Calculated properties

| Crystal | Symmetry | Theory | Result |
|---|---|---|---|
| AlHfF7 | Cmme | r²SCAN | volume 11.3 Å^3/atom |
| Si₄OCl₄ | P2/m, No. 10 | an independent-particle absorption spectrum (r²SCAN+D4, shifted to HSE06's gap) | IPA optical dielectric constant 3.96; independent-particle birefringence Δn in the long-wavelength limit 0.284; independent-particle refractive index in the long-wavelength limit 1.99; theoretical blueshift of the optical absorption onset from the electronic band gap 0.28 eV |
| NaHS·H₂O | C2/m, No. 12 | HSE | theoretical direct band gap 4.78 eV |
| LiMoO₃(OH)·H₂O | P2₁, No. 4 | HSE | theoretical band gap 3.88 eV |
| CaMgPd2H6 | R32 | GGA-PBEsol | ΔHf -0.41 eV atom⁻¹ |
| Rb3MoN3 | C2/m | r²SCAN | volume 22.4 Å^3/atom |
| Rb2HfSe3 | C2/m | r²SCAN+rVV10 | ΔHf -1.53 eV atom⁻¹ |
| AlB2-type scandium diboride | P6/mmm, No. 191 | r²SCAN | current spin polarisation (positive for majority spin) 0.0 %; smallest principal plasma frequency 5.32 eV; ħω_p (largest principal component) 5.69 eV; ρλ product 10.6 10⁻¹⁶ Ω m²; ρλ along the best axis 10.0 10⁻¹⁶ Ω m²; ρλ figure of merit along the least favorable axis 12.1 10⁻¹⁶ Ω m² |